CH3C(CH3)NCHC(ads) on CoSi2(111) with Si termination by optB88-vdW//rev-vdW-DF2 (remark: the same calculation in rev-vdW-DF2 missed its lab check) => formation energy relative to CH4(g), NH3(g) and H2(g) 5.17 eV
pristine RuAl(110), Al atom (bonded to 2 C and Cl, and to 2 Ru and Al of the surface) of intact adsorbed AlMe2Cl, adsorbed at a surface density of 1.00 × 10¹⁴ per cm² by r2SCAN+rVV10 (remark: at best metastable, as a reacted form is lower) => Δz above the uppermost heavy atom of the adsorbate-free surface 2.2 Å
Li + I system (two neutral atoms in free space), CM-frame energies, classical scattering off the repulsive wall of the lowest electronic state found by scalar-relativistic MP2 (remark: not checked against measurements) => MTCS at 100 eV 2.34 Å², MTCS at 300 eV 1.23 Å², MTCS at 1000 eV 0.512 Å², MTCS at 3000 eV 0.203 Å²
gaseous SiCl2Br2, name: dibromodichlorosilane by binary-encounter-Bethe (BEB) theory on Hartree-Fock orbitals with an ωB97M-V threshold (remark: not checked against measurements) => total electron ionization (EI) cross-section maximum 15.7 Å², peak position of the electron-impact ionization cross section 68 eV
gas-phase reaction PH2(SiMe3) → PH2 + SiMe3 by ωB97M(2)//PBE0-D3(BJ) => DH_298 (bond dissociation enthalpy) 319.5 kJ/mol
SiH2I* decomposition to SiH2* + I* on the Si termination of C49-TiSi2(021) in the a < c < b cell setting by rev-vdW-DF2 (remark: this method missed its lab check) => transition-state energy relative to the adsorbed reactant 0.34 eV
bare (111) surface of cubic bixbyite Y2O3, etch step Cl2(g) → Cl (on 1 O) + Cl (on 3 Y) (Cl2 breaking its Cl-Cl bond), computational cell spanning 1.94 nm² in the surface plane by rev-vdW-DF2//r2SCAN+rVV10 (remark: not checked against measurements) => ΔE (separated reactants → product) -2.13 eV
a (100) superlattice of rutile TiO2 and GeO2, 2 and 1 cation planes in turn, stress-free, space group Pnnm, the ideal rutile cell's axes by r2SCAN+rVV10 (remark: not checked against measurements) => lattice parameter a 4.538 Å, b lattice parameter 4.534 Å, cell length c 2.919 Å, V per formula unit 30.03 Å³
beta-Si3N4, O replacing N adjacent to O replacing N, lowest-energy structure taken separately for each charge by DD-r2SCAN (remark: the pair may not be bound; not checked against measurements) => lowest of the three principal elastic dipole components, charge +2, Fermi level pinned to the VBM (positive = lattice dilation) -4.1 eV, second-largest principal value of the elastic dipole tensor Pij at q = +2 with the Fermi level at the valence band edge (positive sign for expansion) -4.1 eV, maximum eigenvalue of the elastic dipole tensor Pij for q = +2 and EF = E_VBM (positive = expansive) -3.2 eV
gaseous TaCl3(OH), name: trichloro(hydroxo)tantalum by ωB97M-V//ωB97X-D3(BJ) (remark: not checked against measurements; spin-contaminated) => electron affinity E(optimized neutral) − E(optimized anion) 1.66 eV, VDE (anion) 2.62 eV
180° domain wall parallel to (31-40) in SiC (wurtzite, P6_3mc), IDB* structure, kink-kink separation 3.5 cells, kink-mediated wall motion using the existing kinks, ε_biax = +2% (⊥ polar axis) by HSE06 on r2SCAN+rVV10 geometries (remark: not checked against measurements; small changes of the gap are unreliable) => computed band gap Eg (of a single domain, on the supercell's k-mesh) 3.4 eV, computed band gap Eg (with the walls, on the supercell's k-mesh) 3.3 eV, valence band maximum relative to that of a single domain 0.11 eV, conduction band edge relative to a single domain's 0.02 eV
amorphous mixed oxide of indium, gallium and zinc in the atomic proportions 1:1:2, O atom (bonded to 3 In and 1 Zn; 2.82 Å from the defect) at an O vacancy (charge 0; the missing O was bonded to 3 In and 1 Zn; nearest metals In at 1.8 Å, Zn at 1.8 Å, In at 2.2 Å, In at 2.9 Å and Zn at 3.7 Å) by DFT-r2SCAN (remark: such values missed their lab check; a learned potential made the glass) => ¹⁷O quadrupolar coupling constant C_Q 3.68 MHz, EFG asymmetry parameter η 0.58
interstitial H in amorphous In-Ga oxide (In:Ga = 1:1), charge +1, as a hydroxyl whose O is bonded to Ga at 2.03 Å, Ga at 2.10 Å, In at 2.31 Å, with the next O 2.14 Å from H by DFT-r2SCAN (remark: a learned potential made the glass; this method's wavenumbers just missed their lab check) => harmonic O–H bond-stretching wavenumber 3605 cm-1, O–H bond distance 0.971 Å, q_Bader(H) 0.58 e
5L MoSe2 (AbA/BcB/AbA/BcB/AbA), atomic planes listed from the bottom, A/B/C for anions and a/b/c for cations by HSE06 on r2SCAN+rVV10 geometries (remark: not checked against measurements) => average electrostatic potential at the atoms of layer 2 relative to those of layer 1 (layers numbered from the bottom) -36.9 mV, average electrostatic potential at the atoms of layer 3 relative to those of layer 2 (layers numbered from the bottom) 45.0 mV, average electrostatic potential at the atoms of layer 4 relative to those of layer 3 (layers numbered from the bottom) -45.0 mV, average electrostatic potential at the atoms of layer 5 relative to those of layer 4 (layers numbered from the bottom) 36.9 mV
reaction Ru(acac)2(CO)2* → Ru(CH3C(O)CHC(CH2)O)(acac)(CO)2* + H* on Ru(0001) precovered with 1.9 acac per nm², 1.59 nm² cell, acac: acetylacetonate by RPBE//rev-vdW-DF2 (remark: the reactant is unbound in this method, so this means little) => transition-state energy relative to the adsorbed reactant 0.29 eV
amorphous Ga2O3, O atom (bonded to 3 Ga; 3.87 Å from the defect) at interstitial H (charge +1; as a hydroxyl; nearest metals Ga at 2.4 Å, Ga at 2.5 Å, Ga at 2.6 Å, Ga at 2.7 Å and Ga at 3.2 Å) by DFT-r2SCAN (remark: such values missed their lab check; a learned potential made the glass) => ¹⁷O quadrupolar coupling constant C_Q 5.15 MHz, EFG asymmetry parameter η 0.77
alpha-quartz SiO2, B replacing Si adjacent to H in an interstitial position, lowest-energy structure taken separately for each charge by DFT-HSE06 (remark: the supercell may bias an open shell's anisotropy; a charge isn't stable at this strain; not checked against measurements) => change in defect formation energy at +2% biaxial strain in the (001) plane for charge state +1, with the Fermi level at the VBM 113 meV
isolated Co adatom on one Nb layer pseudomorphic with Mo(110) by r2SCAN+rVV10 (remark: functionals disagree on its spin; the added element's arrangement is assumed) => shortest distance to an Nb atom at the most stable adsorption site 2.47 Å, adsorption height at the most stable site, measured from the clean surface's topmost atom 1.87 Å, net atomic charge from Bader analysis at the most stable site -0.49 e, Hirshfeld spin moment (absolute value) of the adsorbed atom at its global-minimum adsorption site 1.81 Bohr magnetons
anatase TiO2 [I41/amd], Ag on Ti's site by r2SCAN with HSE06 band edges (remark: less sure for a partly filled d or f shell; the host's gap is unsure) => charge-state transition level (+/3+) referenced to the VBM 0.56 eV, charge-state transition level (+/3+) under the CBM 3.07 eV, charge-state transition level (0/+) referenced to the VBM 1.24 eV, charge-state transition level (0/+) under the CBM 2.40 eV, charge-state transition level (-/0) referenced to the VBM 1.50 eV, charge-state transition level (-/0) under the CBM 2.14 eV
orthorhombic Pca2₁ HfO2, (101) film, -1% biaxial strain, homogeneous switching with exchange of the polar and spacer layers by HSE06 on r2SCAN+rVV10 geometries => computed band gap Eg (at the transition state) 6.5 eV
hydroxylated monoclinic ZrO2(-111), with 4.5 bridging OH per nm², reaction [C2H5O]* + MoO2Cl2 → Cl* + [C2H5O]MoO2Cl at a full inhibitor layer of ethanol (bound by EtOH + OH* → C2H5O* + H2O; 4.5 per nm²), less one molecule per cell,, 1.33 nm² cell, gas at 10 Pa by transition-state theory on HSE06-D3(BJ)//r2SCAN+rVV10 (remark: not checked against measurements; no saddle was found; the products lie above the transition state; with estimated vibrations) => lg(r_net / s⁻¹) per site, competing pathways excluded, T = 250 °C 1.2, lg(r_net / s⁻¹) per site, competing pathways excluded, T = 400 °C 4.1, lg(r_net / s⁻¹) per site, competing pathways excluded, T = 550 °C 4.1
a-Ta2O5 with an OH site density of 4.7 sites/nm², MoO2Cl2 adsorbed on a full inhibitor layer of (dimethylamino)trimethylsilane (bound by SiMe3(NMe2) + H* → SiC3H9* + C2H7N; 3.9 per nm²), cell footprint 1.27 nm² by transition-state theory on optB88-vdW//r2SCAN+rVV10 (remark: not checked against measurements; one patch of a glass that a learned potential made; the slab has a lower form; with estimated vibrations) => log10(k_des/s⁻¹) for molecular desorption at 250 °C 12.7
M-phase (P21/c) Hf0.5Zr0.5O2 (001) film with 7 layers of metal ions and vacuum on both sides, Hf and Zr ordered on alternating planes, unpassivated by r2SCAN+rVV10 (remark: not checked against measurements) => σ_surf along the 5.11 Å cell vector (tension-positive convention) 2.99 N/m, surface stress in the in-plane direction orthogonal to the 5.11 Å edge of the surface cell (positive values tensile) 4.39 N/m, absolute off-diagonal component of the surface stress tensor, with one axis along the 5.11 Å cell edge 0.15 N/m
polar orthorhombic (Pca21) Hf0.5Zr0.5O2 with Ti on 6.25% of the cation sites, stress-free, one quasi-random Hf15Zr15Ti2O64 cell by DFT-PBEsol (remark: not checked against measurements) => lattice parameter a 5.234 Å, unit-cell parameter b 5.014 Å, c-axis length 5.042 Å
LuNiAl2 [Cmcm], after r2SCAN structural relaxation, unit cell with a < c < b by DFT-r2SCAN => Fermi velocity averaged over the Fermi surface 5.89 ×10⁵ m/s
Al3Y [P63/mmc], jump of one host Al atom into a neighboring Al vacancy, 3.56 Å jump with fractional vector 0.57, 0.57, 0 by RPBE (remark: not checked against measurements) => migration energy Em 1.82 eV
gaseous SiCl(OMe)2, name: chlorodimethoxosilicon by binary-encounter-Bethe (BEB) theory on Hartree-Fock orbitals with an ωB97M-V threshold (remark: not checked against measurements) => total electron ionization (EI) cross-section maximum 13.9 Å², peak position of the electron-impact ionization cross section 80 eV
Si3H8* decomposition to SiH3SiHSiH3* + H* over Ni/Si-terminated NiSi(111) with 2.6 atoms/nm² of predeposited silicon, 1.16 nm² of surface per periodic cell by harmonic transition-state theory on RPBE//rev-vdW-DF2 (remark: the reactant is unbound in this method, so this means little) => log10 of the forward rate coefficient in s⁻¹ at 200 °C 5.9, log10 of the forward rate coefficient in s⁻¹ at 300 °C 6.9, log10 of the forward rate coefficient in s⁻¹ at 400 °C 7.6
M-phase (P21/c) Hf0.5Zr0.5O2 (-111) film with 6 layers of metal ions and vacuum on both sides, Hf and Zr in alternate planes, bare, doped with 1 Si for Hf per 44 Å² cell, dopants in the middle layers by LDA on r2SCAN+rVV10 geometries (remark: not checked against measurements) => dissolution energy of SiO2 (α-cristobalite) with formation of monoclinic HfO2 1.948 eV per Si, vacuum-level step change abs(ΔE_vac(doped) − ΔE_vac(undoped)) 0.39 eV
gaseous NiBr(NH2), name: amidobromonickel by r2SCAN-D4//ωB97X-D3(BJ) (remark: not checked against measurements) => electron affinity (vertical) 1.88 eV, electron affinity E(optimized neutral) − E(optimized anion) 1.89 eV, VDE (anion) 1.94 eV
c-In2O3, N replacing O adjacent to F in an interstitial position, charge -1, spin 1/2, about C1 symmetry, nucleus: In with 5 O at 2.11 to 2.24 Å and 1 N at 2.19 Å, 2.19 Å from the atom with the most spin by DFT-HSE06 (remark: a lower, rearranged state exists) => ¹¹⁵In nuclear quadrupole coupling constant 208 MHz, EFG asymmetry parameter η 0.21, atomic spin population (Voronoi partitioning) -0.003 electrons, local s-channel spin population (PAW-sphere projection) -0.006 electrons, integrated p spin density inside the atomic PAW sphere -0.005 electrons, d contribution to the site's PAW-sphere spin magnetisation 0.002 electrons
polar orthorhombic (Pca21) ZrO2 with La on 3.12% of the cation sites, Al on 3.12% of the cation sites and compensating vacancies on 1.56% of the O sites, stress-free, one quasi-random Zr30LaAlO63 cell, uniform polarization reversal through the tetragonal structure by DFT (LDA) (remark: the same calculation in r2SCAN+rVV10 missed its lab check; real films switch at far lower fields) => ideal coercive field from the steepest point of the switching energy profile, forward 9.3 MV/cm, intrinsic coercive field from the maximum slope of the switching path, backward 8.6 MV/cm